DFT results

r²SCAN+rVV10 with HSE06 band edges predicts that LiF(100) on a NiF2(110) substrate has a valence band discontinuity ΔEv (positive if higher in LiF) of -2.46 eV and a conduction band discontinuity ΔEc (positive if higher in LiF) of 3.40 eV.

r²SCAN+rVV10 gives Y3Co2Te2 (P-3m1) (remark: the magnetic order is undecided) a net magnetic moment μ of 0.37 μB per atom.

r²SCAN+rVV10 with HSE06 band edges predicts that monolayer PtSe2/Pd(100) (remark: this method failed a lab check: a barrier's change between two contacts, against spectra) has a ΦBn of 1.11 eV and a ΦBp of 0.630 eV.

r²SCAN+rVV10 predicts that P42/mnm MgF2(110) on P-3m1 Pr2O3(0001) has an interface separation energy of 1.12 J/m², a minimum distance across the interface d_min of 1.98 Å and an interface dipole (ID) of 0.920 eV.

r²SCAN+rVV10 with HSE06 band edges predicts that Li2Se(110) on a Zn2SnO4(010) [spinel (110)] substrate has a valence band discontinuity ΔEv (positive if higher in Li2Se) of 1.54 eV and a conduction band discontinuity ΔEc (positive if higher in Li2Se) of 2.40 eV.

r²SCAN+rVV10 predicts that LaGa2(10-12) with a WC(10-10) overlayer has an interface separation energy of 2.68 J/m², a minimum distance across the interface d_min of 2.07 Å and a work function difference (WC minus LaGa2) of 2.86 eV.

DFT-PBEsol gives the (111) surface of ErIr2Pt (P4/mmm) a surface energy σ of 2.06 J/m².

a dielectric-dependent hybrid + SOC gives the β-Ga2O3–β-Ga1.25Al0.75O3 heterointerface on β-Ga2O3(001) a conduction band discontinuity ΔEc (positive if higher in β-Ga1.25Al0.75O3) of 0.633 eV, a computed band gap Eg of β-Ga2O3 of 5.04 eV and a computed band gap Eg of β-Ga1.25Al0.75O3 of 5.71 eV.

r²SCAN+rVV10 with HSE06 band edges predicts that K3Sb(10-10) on a RbH(110) substrate, fit 3 has a valence band discontinuity ΔEv (positive if higher in K3Sb) of 1.93 eV and a conduction band discontinuity ΔEc (positive if higher in K3Sb) of -1.10 eV.

r²SCAN+rVV10 with HSE06 band edges predicts that Pt(110)/B6As(01-12) (remark: this method failed a lab check: a barrier's change between two metals on one substrate) has a ΦBn of 1.91 eV and a ΦBp of 1.48 eV.

r²SCAN+rVV10 gives SnF4(001) with a Co2Al9(001) overlayer a minimum distance across the interface d_min of 1.66 Å and an interface dipole (ID) of -2.66 eV.

r²SCAN+rVV10 gives P6/mmm YCu5(0001) on F-43m GaSb(111)B, fit 2 a minimum distance across the interface d_min of 2.55 Å and an interface dipole (ID) of -0.940 eV.

r²SCAN+rVV10 with HSE06 band edges predicts that SrMnO3(100) on a FeP2(101) substrate has a valence band discontinuity ΔEv (positive if higher in SrMnO3) of -1.00 eV and a conduction band discontinuity ΔEc (positive if higher in SrMnO3) of -0.666 eV.

r²SCAN+rVV10 with HSE06 band edges gives I-4 ZnAl2Te4(100) on C2/m Ga2O3(100) a valence band discontinuity ΔEv (positive if higher in ZnAl2Te4) of 1.71 eV and a conduction band discontinuity ΔEc (positive if higher in ZnAl2Te4) of -0.267 eV.

r²SCAN+rVV10 predicts that tetragonal HfO2(100) with a CoPt(100) overlayer has a minimum distance across the interface d_min of 1.94 Å and an interface dipole (ID) of 1.03 eV.

r²SCAN+rVV10 with HSE06 band edges predicts that P63mc AlN(10-10) on P-3m1 SrMg2Bi2(10-11) has a valence band discontinuity ΔEv (positive if higher in AlN) of -2.80 eV and a conduction band discontinuity ΔEc (positive if higher in AlN) of 2.28 eV.

r²SCAN+rVV10 predicts that NaI(100) with a NaF(100) overlayer has an interface separation energy of 0.275 J/m², a minimum distance across the interface d_min of 2.44 Å and an interface dipole (ID) of -1.12 eV.

r²SCAN+rVV10 predicts that ZnO(10-10) with a ScAs(100) overlayer, fit 2 (remark: this method failed a lab check: work of separation) has an interface separation energy of 1.23 J/m².

r²SCAN+rVV10 with HSE06 band edges gives cubic GaN(111)B on a ZnO(0001)A substrate, fit 2 a valence band discontinuity ΔEv (positive if higher in GaN) of 1.30 eV and a conduction band discontinuity ΔEc (positive if higher in GaN) of 1.78 eV. Measurements on the interface of GaN with ZnO find a valence band offset of 0.8 eV (GaN's edge is the higher, (0001) face, after Ar+ sputtering, metallic Ga clusters present) and a conduction band offset of 0.7 eV (GaN's edge is the higher, film, sputtered ZnO, XPS).

r²SCAN, harmonic gives LiTa6C6F2 (P-4m2) a lowest Γ-point optical phonon frequency (r2SCAN, negative if imaginary) of 49 cm^-1, a highest zone-centre mode frequency from r²SCAN, neglecting LO–TO splitting of 637 cm^-1, a r2SCAN frequency of the softest cell-doubling mode (imaginary shown as negative) of 15 cm^-1, a largest-magnitude imaginary frequency in the r2SCAN phonon spectrum (shown as negative, 0 if none) of 0 cm^-1, a phonon cutoff frequency from r2SCAN of 733 cm^-1 and a r²SCAN mean phonon frequency of 366 cm^-1.

r²SCAN+rVV10 with HSE06 band edges predicts that Sr2Si(100) on a BaAu2O4(110) substrate has a valence band discontinuity ΔEv (positive if higher in Sr2Si) of 2.08 eV and a conduction band discontinuity ΔEc (positive if higher in Sr2Si) of -0.137 eV.

r²SCAN+rVV10 with HSE06 band edges gives Pbcn Mo2C(101) on F-43m AlSb(110) (remark: this method failed a lab check: a barrier's change between two metals on one substrate) a ΦBn of 1.00 eV and a ΦBp of 0.550 eV.

DFT-PBEsol gives YB2C4 (Ibam) a mass density of 3.46 g/cc, a decomposition energy (negative if stable) of 105 meV/atom and an electronic density of states at the Fermi level N(EF) of 0.21 per eV per atom.

r²SCAN+rVV10 predicts that tetragonal MoO2(101) with an In(101) overlayer has an interface separation energy of 1.09 J/m² and a minimum distance across the interface d_min of 2.43 Å.